DFT results

1. a-SiO$_{2}$ (4.1 OH/nm²), O atom (in ClOV; bonded to V; accepting an H bond from O) of the adsorbed product of the step O-H* + O-VOCl2* → (O)2VOCl* + HCl (earlier: VOCl3 binds at O-H and loses Cl as HCl), coverage = 0.69/nm2: HSE06 ΔSCF on r²SCAN+rVV10 geometries (remark: its lab check passed, but had no case like this; one small patch, and a learned potential made the glass; the surface is metastable, as it has a lower form; the product may have lower forms) core-level O 1s binding energy (from the vacuum level of the adsorbate-free surface, calibrated to one measured line) 537.72 eV, core-level O 1s binding-energy shift (relative to the substrate's own line) -0.45 eV